When the (110) facet of CsHgBrI2 (space group P21/m, no. 11) (d_slab = 10.2 Å) is calculated with r2SCAN meta-GGA, the electron affinity is 3.8 eV.

We ran HSE06 hybrid DFT on the (110) facet of double perovskite CaHe2ZrF6 (d_slab = 9.0 Å) and found that its electron affinity is 2.7 eV.

We ran HSE06 hybrid DFT on the (010) facet of Al5As2Sb3 (space group Cm, no. 8) (d_slab = 6.3 Å) and found that its electron affinity is 4.8 eV.

When the (100) facet of Zn3SSe2 (space group I-4m2, no. 119) (d_slab = 5.9 Å) is calculated with HSE06 hybrid DFT, the electron affinity is 3.3 eV.

When the (111) surface of ThS2 (space group Fm-3m) (11.4 Å film) is calculated with EV93, the electron affinity is 3.1 eV.

When the (11-20) facet of mercury zinc sulfide HgZnS2 (space group R3m, no. 160) (d_slab = 4.0 Å) is calculated with mBEEF, the electron affinity is 4.1 eV.

When an isolated sheet of Pt2S3Se is calculated with DFT (PBEsol), the electron affinity is 4.5 eV.

We ran r2SCAN meta-GGA on the (001) facet of gold aluminum sulfide AuAlS2 (space group C2/c, no. 15) (d_slab = 5.8 Å) and found that its electron affinity is 3.6 eV.

We ran HSE06 hybrid DFT on a thin film exposing the (100) face of mercury thallium chloride HgTlCl (approximately 9 Å thick, indexed in the ordered unit cell, with Br on the outermost Cl sites) and found that its electron affinity is 3.8 eV.

When the (11-20) surface of Ga4AlPSb4 (space group R3m) (8.5 Å film) is calculated with HSE06 hybrid DFT, the electron affinity is 3.8 eV.

When the (100) facet of Y2NBi (space group P4/nmm, no. 129) (d_slab = 9.0 Å) is calculated with HSEsol, the electron affinity is 2.8 eV.

When a sheet of InGa3Se4 (space group Cm) (2 layers) is calculated with HISS (remark: doubtful), the electron affinity is 3.9 eV.

When the (010) facet of magnesium orthosilicate (space group Fddd, no. 70) (d_slab = 7.0 Å) is calculated with optB88-vdW, the electron affinity is 4.0 eV.

We ran HSE12 on a neutral V_S center (next to 1 Pt and 2 Sn) in a sheet of tin platinum sulfide Sn2PtS6 (cell size N_atoms = 27) (remark: doubtful) and found that its electron affinity is 4.4 eV.

We ran HISS+SOC on the (010) facet of Ga3Al2As3Sb2 (space group Cm, no. 8) (d_slab = 8.3 Å) and found that its electron affinity is 3.9 eV.

We ran DFT (PBEsol) on the (11-20) facet of potassium lithium manganese chloride KLiMnCl6 (space group P312, no. 149) (d_slab = 6.2 Å) and found that its electron affinity is 6.7 eV.